Relaxed structures from a DFT study of these cases:
- an O vacancy with added H near the interface of Al2O3 on 4H-SiC(0001)
- an O vacancy near the interface of Al2O3 on 4H-SiC(0001)

They can include metastable forms and reference structures, such as a clean host or a free molecule. Learned potentials proposed many of the starting structures, and made any amorphous part.

A periodic cell (Al50C75H5O80Si75, net moment 1 μB), relaxed in HSE06:
285
Lattice="11.0974 0 0 -0.4268 11.0892 0 0.2194 0.2714 24.2736" pbc="T T T"
C 8.171 0.785 0.128
C 10.321 3.07 0.223
C 7.309 3.736 0.216
C 4.278 4.427 0.183
C 6.48 6.645 0.229
C 0.432 8.195 0.214
C 5.581 9.616 0.187
C 0.051 0.077 0.291
C 5.17 1.506 0.322
C 3.425 7.505 0.278
C 8.675 8.9 0.253
C 2.583 10.468 0.275
C 2.211 2.325 0.374
C 1.286 5.223 0.366
C 9.456 5.966 0.429
Si 6.48 0.254 0.811
Si 8.602 2.51 0.795
Si 5.604 3.259 0.85
Si 4.734 6.181 0.773
Si 6.89 8.39 0.796
Si 0.456 1.828 0.885
Si 7.727 5.438 0.907
Si 1.7 7.002 0.87
Si 3.916 9.199 0.908
Si 0.87 9.887 0.888
Si 8.996 10.669 0.859
Si 3.486 1.061 0.989
Si 2.632 4.043 1.006
Si 9.909 7.687 0.993
Si 10.703 4.728 1.054
C 6.469 0.286 2.727
C 8.6 2.512 2.725
C 4.736 6.215 2.71
C 6.906 8.428 2.715
C 3.473 1.048 2.831
C 0.492 1.793 2.778
C 5.603 3.259 2.753
C 7.732 5.462 2.791
C 1.751 6.957 2.776
C 9.881 7.695 2.845
C 3.891 9.195 2.78
C 0.916 9.914 2.777
C 9.023 10.656 2.756
C 2.618 4.015 2.85
C 10.72 4.731 2.883
Si 1.757 0.548 3.42
Si 9.871 1.293 3.391
Si 6.893 2.018 3.366
Si 3.914 2.779 3.438
Si 8.998 4.226 3.429
Si 6.018 4.986 3.391
Si 3.048 5.75 3.418
Si 8.16 7.195 3.409
Si 5.186 7.939 3.361
Si 2.189 8.681 3.413
Si 10.302 9.43 3.416
Si 7.316 10.152 3.378
Si 4.345 10.9 3.416
Si 0.912 3.501 3.461
Si 0.062 6.468 3.461
C 1.766 0.547 5.307
C 9.877 1.293 5.288
C 6.888 2.021 5.272
C 3.909 2.768 5.319
C 0.918 3.501 5.334
C 9.014 4.241 5.311
C 6.026 4.987 5.289
C 3.051 5.734 5.309
C 0.064 6.464 5.334
C 8.162 7.204 5.3
C 5.182 7.941 5.271
C 2.196 8.679 5.304
C 10.309 9.429 5.299
C 7.315 10.154 5.276
C 4.333 10.898 5.301
Si 6.466 0.296 5.913
Si 3.478 1.038 5.929
Si 0.487 1.775 5.934
Si 8.588 2.519 5.915
Si 5.621 3.259 5.922
Si 2.629 4.003 5.937
Si 10.726 4.735 5.941
Si 7.735 5.48 5.921
Si 4.759 6.222 5.925
Si 1.771 6.957 5.944
Si 9.874 7.703 5.925
Si 6.883 8.436 5.92
Si 3.906 9.172 5.926
Si 0.918 9.909 5.93
Si 9.022 10.653 5.907
C 6.464 0.293 7.799
C 3.482 1.038 7.813
C 0.495 1.774 7.816
C 8.589 2.526 7.794
C 5.627 3.261 7.811
C 2.632 3.998 7.821
C 10.732 4.735 7.821
C 7.749 5.487 7.802
C 4.763 6.221 7.814
C 1.772 6.948 7.825
C 9.877 7.705 7.802
C 6.88 8.437 7.809
C 3.902 9.174 7.822
C 0.924 9.901 7.814
C 9.026 10.651 7.783
Si 8.173 0.794 8.406
Si 5.197 1.53 8.436
Si 2.209 2.271 8.447
Si 10.297 3.001 8.429
Si 7.33 3.776 8.445
Si 4.344 4.491 8.438
Si 9.454 5.986 8.439
Si 0.487 8.176 8.449
Si 8.589 8.932 8.43
Si 10.737 11.13 8.425
Si 1.345 5.221 8.452
Si 6.474 6.709 8.453
Si 3.478 7.446 8.453
Si 5.608 9.664 8.473
Si 2.624 10.41 8.457
C 8.184 0.802 10.268
C 5.2 1.543 10.321
C 10.291 2.995 10.31
C 4.349 4.482 10.333
C 9.473 6.005 10.311
C 6.482 6.703 10.34
C 3.465 7.433 10.347
C 0.495 8.163 10.344
C 8.583 8.943 10.308
C 10.747 11.118 10.306
C 2.217 2.278 10.357
C 7.344 3.801 10.36
C 1.347 5.201 10.352
C 5.591 9.655 10.39
C 2.621 10.424 10.371
Si 0.488 1.764 10.892
Si 8.575 2.509 10.885
Si 5.651 3.263 10.909
Si 2.644 4.002 10.939
Si 10.71 4.73 10.931
Si 4.778 6.216 10.939
Si 9.016 10.668 10.877
Si 6.484 0.309 10.981
Si 3.509 1.067 10.969
Si 7.806 5.543 11.026
Si 1.76 6.912 10.96
Si 9.865 7.729 10.954
Si 6.885 8.425 10.994
Si 3.869 9.151 10.971
Si 0.909 9.884 10.952
H 0.502 1.714 12.37
H 4.746 6.191 12.429
O 10.616 4.676 12.516
O 9.063 10.757 12.514
O 8.444 2.475 12.554
O 5.648 3.2 12.587
O 2.799 4.025 12.622
O 1.805 6.844 12.625
O 9.741 7.912 12.608
O 6.913 8.285 12.593
O 3.603 9.147 12.627
O 0.847 9.693 12.599
H 5.429 11.109 12.617
O 3.621 1.183 12.658
O 8.03 5.702 12.661
Al 4.058 2.945 13.545
Al 4.016 10.73 13.501
Al 9.387 4.157 13.649
Al 8.119 7.438 13.55
Al 9.526 1.08 13.71
Al 1.971 8.454 13.655
Al 10.131 9.465 13.668
Al 6.927 2.498 13.802
Al 2.53 5.415 13.928
O 10.302 2.639 14.14
O 10.406 11.137 14.422
O 7.871 1.032 14.515
O 5.191 2.047 14.648
O 7.779 3.832 14.611
O 8.681 8.923 14.607
O 2.663 10.129 14.633
O 3.93 4.417 14.722
O 2.83 7.077 14.729
O 0.448 8.818 14.782
O 1.97 1.624 14.916
Al 1.009 11.01 14.901
O 1.26 4.529 14.967
O 9.785 5.272 15.044
Al 0.681 2.781 15.067
O 7.626 6.844 15.235
O 5.064 10.55 15.198
Al 7.993 5.187 15.737
Al 6.656 11.211 15.766
Al 0.149 5.485 15.99
Al 3.78 9.638 16.128
Al 4.745 1.359 16.214
Al 8.137 8.407 16.215
Al 4.435 4.388 16.412
Al 2.813 7.167 16.486
O 10.92 2.401 16.645
O 0.95 6.904 16.62
Al 0.345 8.626 16.611
O 0.53 10.669 16.652
O 6.218 4.389 16.771
O 4.499 8.022 16.834
O 6.401 1.399 16.895
O 2.278 8.89 16.871
O 7.352 10.039 16.875
O 4.043 2.763 17.112
O 3.419 11.155 17.061
O 9.681 8.462 17.166
O 8.908 5.103 17.321
O 3.241 5.537 17.26
Al 0.195 0.96 17.58
O 0.355 4.704 17.645
Al 6.83 2.963 17.706
O 7.274 7.465 17.707
Al 10.032 3.586 17.771
Al 1.87 10.445 17.89
O 8.514 2.664 18.114
Al 5.613 7.793 18.206
O 1.803 1.103 18.402
Al 1.889 5.155 18.425
Al 8.636 6.515 18.363
Al 3.271 2.087 18.547
O 9.612 11.237 18.545
O 0.563 9.075 18.644
Al 7.12 10.329 18.673
O 5.534 9.5 18.875
Al 9.883 9.087 18.999
O 10.628 2.615 19.241
O 2.384 3.539 19.196
Al 9.129 1.477 19.414
O 6.147 3.471 19.371
O 9.812 7.257 19.436
O 2.683 9.996 19.365
O 4.589 1.19 19.486
O 5.352 6.471 19.519
O 7.358 0.823 19.552
O 8.168 9.307 19.615
O 1.694 6.426 19.686
Al 4.296 10.473 19.678
O 8.124 5.531 19.759
Al 6.469 5.129 19.947
Al 1.768 8.417 19.851
Al 1.018 2.824 20.11
Al 5.904 2.058 20.462
O 3.366 8.124 20.62
Al 9.424 6.295 20.929
O 10.192 9.711 20.951
O 1.511 1.364 21.061
Al 4.421 6.892 21.069
O 9.607 1.167 21.211
O 0.686 4.169 21.193
Al 1.506 5.803 21.43
Al 8.508 9.191 21.415
O 4.505 10.319 21.441
Al 11.142 0.266 21.504
O 1.357 9.086 21.534
O 4.418 2.552 21.619
O 3.424 5.468 21.61
O 11.021 6.838 21.737
O 8.276 7.402 21.718
O 7.199 2.342 21.794
O 6.449 5.15 21.784
O 5.725 7.875 21.86
O 9.248 4.694 22.012
Al 3.019 9.327 22.05
O 7.261 10.361 21.976
Al 2.982 1.44 22.138
Al 8.25 0.944 22.389
Al 7.657 3.959 22.523
Al -0.01 8.516 22.544
Al 5.745 9.594 22.496
Al 3.94 4.062 22.628
Al 6.883 6.785 22.576
Al 10.842 4.21 22.736
O 2.758 10.96 23.049
O 3.532 8.054 23.141
O 9.36 9.138 23.128
O 0.379 0.331 23.153
O 2.61 2.813 23.194
O 1.229 5.258 23.226
H 5.363 1.773 23.502
H 9.726 6.284 23.615

A periodic cell (Al50C75H5O80Si75, net moment 1 μB), relaxed in HSE06:
285
Lattice="11.0974 0 0 -0.4268 11.0892 0 0.2194 0.2714 24.2736" pbc="T T T"
C 8.17 0.784 0.128
C 10.321 3.068 0.222
C 7.309 3.735 0.215
C 4.277 4.426 0.182
C 6.479 6.644 0.228
C 0.432 8.195 0.213
C 5.579 9.615 0.186
C 0.051 0.077 0.291
C 5.17 1.506 0.322
C 3.424 7.505 0.279
C 8.674 8.9 0.253
C 2.582 10.467 0.275
C 2.21 2.324 0.374
C 1.286 5.222 0.365
C 9.455 5.966 0.428
Si 6.479 0.252 0.811
Si 8.601 2.509 0.794
Si 5.603 3.258 0.849
Si 4.734 6.18 0.772
Si 6.889 8.389 0.795
Si 0.455 1.827 0.884
Si 7.726 5.437 0.905
Si 1.699 7.002 0.87
Si 3.915 9.198 0.908
Si 0.87 9.887 0.888
Si 8.995 10.668 0.859
Si 3.486 1.06 0.989
Si 2.631 4.042 1.004
Si 9.908 7.687 0.991
Si 10.702 4.727 1.053
C 6.468 0.285 2.728
C 8.6 2.511 2.724
C 4.735 6.214 2.709
C 6.905 8.427 2.714
C 3.473 1.046 2.831
C 0.492 1.792 2.777
C 5.603 3.258 2.753
C 2.618 4.014 2.85
C 7.731 5.461 2.789
C 1.75 6.956 2.775
C 9.881 7.694 2.844
C 3.89 9.194 2.781
C 0.916 9.914 2.778
C 9.022 10.655 2.756
C 10.719 4.73 2.882
Si 1.757 0.546 3.42
Si 9.871 1.292 3.391
Si 6.893 2.017 3.365
Si 3.914 2.777 3.437
Si 8.997 4.225 3.428
Si 6.018 4.985 3.389
Si 3.047 5.748 3.417
Si 8.16 7.194 3.407
Si 5.185 7.938 3.36
Si 2.188 8.68 3.413
Si 10.302 9.429 3.416
Si 7.316 10.151 3.377
Si 4.344 10.899 3.417
Si 0.911 3.499 3.46
Si 0.061 6.467 3.459
C 1.767 0.546 5.309
C 9.877 1.292 5.288
C 6.888 2.019 5.273
C 3.908 2.766 5.319
C 0.918 3.5 5.333
C 9.012 4.239 5.31
C 6.025 4.986 5.287
C 3.05 5.733 5.309
C 0.063 6.463 5.333
C 8.162 7.203 5.298
C 5.181 7.94 5.271
C 2.196 8.678 5.305
C 10.308 9.428 5.3
C 7.315 10.152 5.277
C 4.332 10.896 5.303
Si 6.465 0.294 5.914
Si 3.477 1.037 5.931
Si 0.487 1.774 5.935
Si 8.589 2.517 5.914
Si 5.62 3.259 5.919
Si 2.628 4.002 5.936
Si 10.726 4.734 5.939
Si 7.735 5.479 5.919
Si 4.757 6.221 5.924
Si 1.771 6.956 5.944
Si 9.873 7.702 5.924
Si 6.882 8.433 5.918
Si 3.905 9.17 5.928
Si 0.918 9.908 5.932
Si 9.022 10.653 5.907
C 6.462 0.29 7.802
C 3.481 1.037 7.818
C 0.496 1.773 7.817
C 8.59 2.523 7.794
C 5.626 3.261 7.808
C 2.631 3.996 7.819
C 10.73 4.733 7.819
C 7.748 5.485 7.799
C 4.761 6.22 7.812
C 1.771 6.946 7.825
C 9.876 7.705 7.8
C 6.88 8.434 7.806
C 3.9 9.171 7.827
C 0.924 9.9 7.816
C 9.026 10.652 7.784
Si 8.171 0.793 8.405
Si 5.195 1.532 8.432
Si 10.299 3 8.429
Si 7.331 3.775 8.444
Si 4.342 4.492 8.436
Si 9.453 5.985 8.437
Si 0.486 8.174 8.449
Si 8.588 8.931 8.429
Si 10.737 11.129 8.426
Si 2.209 2.27 8.451
Si 1.344 5.219 8.45
Si 6.473 6.706 8.451
Si 3.475 7.444 8.457
Si 5.606 9.656 8.47
Si 2.622 10.409 8.467
C 8.168 0.797 10.268
C 5.205 1.548 10.319
C 10.29 2.99 10.31
C 4.348 4.482 10.329
C 1.344 5.197 10.348
C 9.472 6.003 10.309
C 6.481 6.701 10.337
C 3.462 7.434 10.348
C 0.493 8.159 10.344
C 8.582 8.941 10.307
C 10.742 11.118 10.306
C 2.223 2.274 10.359
C 7.346 3.802 10.355
C 5.589 9.647 10.395
C 2.614 10.424 10.382
Si 6.469 0.301 10.932
Si 0.492 1.762 10.894
Si 8.573 2.507 10.885
Si 5.653 3.271 10.906
Si 2.643 4.001 10.939
Si 10.708 4.727 10.928
Si 4.775 6.217 10.938
Si 9.011 10.666 10.877
Si 3.52 1.063 10.988
Si 7.805 5.544 11.025
Si 1.757 6.905 10.961
Si 9.864 7.726 10.954
Si 6.886 8.419 10.992
Si 3.862 9.154 10.998
Si 0.901 9.881 10.954
H 6.593 0.425 12.415
H 0.5 1.712 12.371
H 4.75 6.189 12.428
O 10.613 4.676 12.513
O 9.053 10.76 12.513
O 8.435 2.464 12.551
O 5.659 3.209 12.58
O 2.8 4.038 12.618
O 1.78 6.82 12.626
O 9.734 7.909 12.606
O 6.908 8.287 12.592
O 3.551 9.051 12.647
O 0.826 9.687 12.6
O 3.607 1.242 12.676
O 8.026 5.706 12.658
Al 3.977 10.693 13.444
Al 4.069 2.961 13.542
Al 8.115 7.439 13.55
Al 9.527 1.081 13.712
Al 9.394 4.165 13.657
Al 1.952 8.427 13.655
Al 10.133 9.46 13.668
Al 6.929 2.509 13.814
Al 2.519 5.411 13.925
O 10.303 2.642 14.138
O 10.407 11.134 14.417
O 7.883 1.043 14.532
O 7.788 3.841 14.61
O 8.677 8.925 14.604
O 2.649 10.131 14.621
O 5.216 2.085 14.655
O 3.928 4.425 14.72
O 2.814 7.065 14.731
O 0.437 8.795 14.782
O 1.964 1.625 14.937
Al 1.008 11.017 14.904
O 1.255 4.526 14.971
O 9.788 5.282 15.047
Al 0.678 2.782 15.074
O 7.623 6.845 15.234
O 5.065 10.559 15.168
Al 7.993 5.191 15.742
Al 6.654 11.209 15.764
Al 0.151 5.486 15.997
Al 3.78 9.642 16.105
Al 4.747 1.361 16.198
Al 8.136 8.407 16.213
Al 4.438 4.388 16.408
Al 2.815 7.167 16.485
O 10.91 2.397 16.647
O 0.953 6.9 16.637
Al 0.344 8.621 16.611
O 0.526 10.663 16.649
O 6.223 4.389 16.769
O 4.501 8.025 16.823
O 6.398 1.393 16.897
O 2.28 8.892 16.86
O 7.348 10.036 16.873
O 3.422 11.155 17.046
O 4.046 2.763 17.108
O 9.678 8.457 17.166
O 8.91 5.104 17.323
O 3.246 5.537 17.262
Al 0.195 0.956 17.578
O 0.355 4.698 17.648
Al 6.828 2.959 17.705
O 7.272 7.463 17.705
Al 10.03 3.584 17.774
Al 1.875 10.443 17.879
O 8.511 2.663 18.117
Al 5.611 7.792 18.199
O 1.805 1.099 18.396
Al 1.891 5.155 18.422
Al 8.638 6.518 18.363
Al 3.272 2.086 18.54
O 9.613 11.233 18.546
O 0.564 9.072 18.64
Al 7.118 10.327 18.671
O 5.533 9.497 18.875
Al 9.883 9.088 18.998
O 10.627 2.613 19.243
O 2.385 3.537 19.193
Al 9.128 1.474 19.414
O 6.146 3.47 19.369
O 9.813 7.259 19.438
O 2.685 9.991 19.355
O 4.588 1.188 19.483
O 5.351 6.471 19.515
O 7.357 0.82 19.552
O 8.167 9.307 19.614
O 1.695 6.425 19.686
Al 4.296 10.471 19.675
O 8.124 5.533 19.758
Al 1.768 8.417 19.848
Al 6.469 5.128 19.943
Al 1.019 2.823 20.108
Al 5.903 2.056 20.459
O 3.364 8.123 20.621
Al 9.424 6.295 20.928
O 10.191 9.71 20.951
O 1.511 1.363 21.059
Al 4.421 6.891 21.064
O 9.606 1.164 21.211
O 0.687 4.167 21.192
Al 1.506 5.802 21.428
Al 8.507 9.19 21.414
O 4.502 10.318 21.439
Al 11.143 0.265 21.504
O 1.356 9.09 21.531
O 4.418 2.55 21.618
O 3.424 5.466 21.609
O 11.022 6.838 21.737
O 8.276 7.402 21.719
O 7.198 2.341 21.793
O 6.448 5.149 21.781
O 5.723 7.873 21.859
O 9.248 4.693 22.011
Al 3.018 9.326 22.049
O 7.259 10.359 21.977
Al 2.982 1.439 22.136
Al 8.248 0.943 22.388
Al 7.657 3.958 22.52
Al -0.011 8.517 22.541
Al 5.742 9.592 22.494
Al 3.94 4.06 22.626
Al 6.881 6.784 22.574
Al 10.842 4.209 22.735
O 2.758 10.959 23.049
O 3.531 8.055 23.142
O 9.36 9.138 23.128
O 0.38 0.331 23.153
O 2.61 2.811 23.194
O 1.229 5.257 23.226
H 5.363 1.773 23.503
H 9.726 6.284 23.614

A periodic cell (Al50C75H5O80Si75, charge -1), relaxed in HSE06:
285
Lattice="11.0974 0 0 -0.4268 11.0892 0 0.2194 0.2714 24.2736" pbc="T T T"
C 8.181 0.774 0.125
C 10.338 3.053 0.198
C 7.331 3.732 0.2
C 4.293 4.423 0.174
C 6.491 6.641 0.223
C 0.447 8.189 0.196
C 8.686 8.892 0.246
C 5.588 9.608 0.179
C 0.06 0.064 0.296
C 5.187 1.504 0.316
C 1.298 5.207 0.329
C 3.438 7.502 0.284
C 2.599 10.462 0.268
C 2.226 2.316 0.365
C 9.469 5.962 0.41
Si 6.491 0.247 0.8
Si 8.619 2.502 0.777
Si 5.623 3.26 0.833
Si 4.748 6.177 0.764
Si 1.71 6.992 0.846
Si 6.901 8.387 0.783
Si 0.471 1.82 0.871
Si 7.743 5.436 0.891
Si 3.927 9.197 0.903
Si 0.886 9.881 0.876
Si 9.006 10.662 0.855
Si 3.502 1.058 0.977
Si 2.644 4.04 0.985
Si 10.715 4.719 1.017
Si 9.924 7.682 0.975
C 6.483 0.295 2.716
C 8.617 2.52 2.709
C 5.621 3.272 2.737
C 4.75 6.223 2.698
C 6.921 8.436 2.702
C 9.034 10.663 2.747
C 3.488 1.059 2.818
C 0.505 1.8 2.764
C 2.63 4.027 2.832
C 7.748 5.47 2.776
C 1.763 6.96 2.755
C 9.898 7.701 2.827
C 3.905 9.204 2.772
C 0.931 9.92 2.765
C 10.735 4.738 2.856
Si 6.909 2.031 3.347
Si 5.202 7.948 3.344
Si 1.771 0.558 3.4
Si 9.884 1.302 3.376
Si 3.93 2.796 3.413
Si 0.925 3.512 3.442
Si 9.015 4.237 3.411
Si 6.035 5 3.376
Si 3.062 5.762 3.402
Si 0.077 6.475 3.442
Si 8.177 7.203 3.391
Si 2.201 8.687 3.394
Si 10.314 9.438 3.398
Si 7.33 10.161 3.364
Si 4.359 10.912 3.398
C 5.201 7.96 5.248
C 1.778 0.572 5.283
C 9.889 1.316 5.273
C 6.903 2.05 5.253
C 3.925 2.803 5.289
C 0.932 3.525 5.317
C 9.03 4.263 5.296
C 6.042 5.017 5.274
C 3.065 5.763 5.294
C 0.082 6.485 5.32
C 8.183 7.223 5.28
C 2.209 8.699 5.283
C 10.318 9.449 5.278
C 7.331 10.175 5.259
C 4.348 10.923 5.277
Si 6.482 0.324 5.884
Si 3.494 1.075 5.888
Si 0.499 1.8 5.915
Si 8.602 2.544 5.902
Si 5.635 3.293 5.9
Si 2.644 4.035 5.917
Si 10.742 4.759 5.93
Si 7.753 5.504 5.909
Si 4.772 6.251 5.916
Si 1.787 6.985 5.938
Si 9.891 7.725 5.91
Si 6.903 8.454 5.894
Si 3.924 9.192 5.892
Si 0.927 9.933 5.9
Si 9.037 10.677 5.892
C 6.481 0.333 7.76
C 3.498 1.095 7.755
C 0.504 1.81 7.796
C 8.601 2.559 7.784
C 5.639 3.311 7.788
C 2.645 4.043 7.796
C 10.745 4.77 7.811
C 7.767 5.521 7.791
C 4.772 6.264 7.807
C 1.788 6.991 7.824
C 9.896 7.74 7.787
C 6.904 8.463 7.774
C 3.924 9.208 7.772
C 0.933 9.938 7.771
C 9.044 10.687 7.771
Si 8.185 0.826 8.387
Si 5.211 1.578 8.383
Si 2.217 2.319 8.408
Si 10.308 3.038 8.422
Si 7.341 3.814 8.439
Si 4.351 4.537 8.434
Si 1.359 5.259 8.446
Si 9.471 6.026 8.434
Si 6.487 6.744 8.438
Si 0.503 8.226 8.438
Si 8.606 8.966 8.411
Si 5.629 9.696 8.413
Si 2.645 10.459 8.368
Si -0.339 11.166 8.414
Si 3.496 7.506 8.465
C 2.642 10.513 10.206
C 8.186 0.831 10.257
C 5.221 1.597 10.258
C 2.219 2.339 10.302
C 10.29 3.033 10.304
C 4.349 4.538 10.336
C 1.355 5.25 10.342
C 9.491 6.059 10.31
C 6.494 6.746 10.32
C 0.513 8.239 10.341
C 8.603 8.982 10.286
C 5.646 9.705 10.293
C -0.328 11.159 10.308
C 7.348 3.845 10.357
C 3.487 7.532 10.371
Si 6.482 0.335 10.867
Si 3.514 1.12 10.854
Si 0.504 1.814 10.88
Si 8.568 2.537 10.885
Si 5.645 3.308 10.909
Si 2.644 4.042 10.944
Si 10.717 4.772 10.933
Si 4.782 6.285 10.948
Si 1.776 6.978 10.943
Si 1.009 9.959 10.902
Si 9.035 10.697 10.872
Si 7.816 5.591 11.01
Si 9.888 7.793 10.953
Si 6.901 8.47 10.957
Si 3.928 9.332 11
H 6.465 0.358 12.357
H 0.524 1.787 12.358
H 4.787 6.242 12.433
O 3.576 1.136 12.53
O 8.364 2.406 12.53
O 10.581 4.689 12.515
O 1.3 9.894 12.545
O 9.062 10.767 12.513
O 5.608 3.163 12.568
O 2.762 3.949 12.628
O 1.711 6.825 12.568
O 9.759 8 12.608
O 6.925 8.33 12.556
O 8.041 5.745 12.651
Al 3.063 10.345 13.108
Al 4.037 2.759 13.552
Al 8.074 7.463 13.562
Al 9.471 1.1 13.698
Al 9.313 4.262 13.655
Al 6.885 2.465 13.841
Al 10.058 9.478 13.765
Al 1.843 7.944 13.902
O 3.391 8.785 14.038
O 10.153 2.686 14.14
Al 2.455 5.041 14.098
O 10.437 11.161 14.386
O 7.877 1.002 14.56
O 5.256 1.973 14.625
O 7.715 3.871 14.572
O 8.618 8.94 14.635
O 0.377 8.67 14.729
O 3.893 4.202 14.766
O 2.677 10.881 14.8
O 1.83 1.938 14.876
O 2.583 6.613 14.869
Al 1.427 0.259 15
O 9.708 5.355 15.046
O 1.063 4.51 15.075
Al 0.44 2.864 15.151
O 7.557 6.86 15.229
Al 3.696 9.509 15.643
O 5.097 10.568 15.612
Al 7.886 5.189 15.77
Al 6.706 11.209 15.878
Al 0.02 5.529 16.112
Al 4.788 1.157 16.153
Al 8.101 8.394 16.249
Al 4.452 4.318 16.437
Al 2.793 7.065 16.558
Al 0.333 8.625 16.602
O 10.754 2.343 16.691
O 2.278 8.931 16.678
O 0.486 10.729 16.654
O 6.269 4.437 16.774
O 0.898 6.911 16.754
O 4.434 7.82 16.831
O 6.457 1.413 16.936
O 7.443 10.024 16.941
O 4.214 2.721 17.113
O 9.67 8.438 17.157
O 3.681 0.339 17.299
O 8.938 5.115 17.312
O 3.223 5.418 17.285
Al 11.21 0.947 17.681
Al 6.771 2.958 17.732
O 0.321 4.645 17.71
O 7.262 7.433 17.706
Al 9.979 3.564 17.857
Al 1.873 10.412 17.853
O 8.454 2.7 18.243
Al 5.572 7.736 18.164
Al 3.323 1.855 18.376
Al 1.911 5.014 18.444
Al 8.635 6.511 18.372
O 1.664 1.082 18.555
O 0.566 9.054 18.597
O 9.541 11.166 18.595
Al 7.119 10.274 18.711
O 5.533 9.435 18.859
Al 9.873 9.078 18.996
O 2.448 3.41 19.121
O 10.617 2.524 19.259
O 2.705 9.868 19.299
O 6.122 3.452 19.401
O 9.827 7.24 19.434
Al 9.083 1.442 19.466
O 5.358 6.43 19.516
O 7.344 0.759 19.608
O 4.587 1.128 19.579
O 8.153 9.23 19.644
Al 4.293 10.426 19.636
O 1.71 6.347 19.659
O 8.134 5.512 19.758
Al 1.758 8.365 19.835
Al 6.478 5.099 19.949
Al 1.105 2.655 20.005
Al 5.896 2.023 20.475
O 3.313 8.036 20.666
Al 9.453 6.264 20.921
O 10.19 9.669 20.948
Al 4.433 6.845 21.043
O 1.536 1.291 21.114
O 0.763 4.056 21.139
O 9.615 1.115 21.24
Al 1.538 5.725 21.383
Al 8.509 9.146 21.424
O 4.494 10.24 21.413
O 1.35 9.11 21.512
Al 10.736 11.309 21.512
O 3.452 5.421 21.601
O 4.462 2.531 21.66
O -0.036 6.81 21.71
O 8.305 7.354 21.738
O 7.223 2.314 21.798
O 6.481 5.118 21.788
O 5.73 7.826 21.85
O 9.3 4.644 21.983
Al 3.015 9.294 22.035
O 7.259 10.312 21.996
Al 3.025 1.417 22.123
Al 8.249 0.901 22.391
Al 7.698 3.929 22.503
Al 0.002 8.493 22.517
Al 5.729 9.546 22.484
Al 3.963 4.033 22.623
Al 6.894 6.749 22.57
Al 10.901 4.117 22.672
O 2.787 10.942 23.049
O 9.37 9.114 23.125
O 0.368 0.279 23.165
O 2.63 2.789 23.189
O 1.248 5.212 23.19
O 3.56 8.066 23.156
H 5.381 1.773 23.497
H 9.742 6.268 23.596
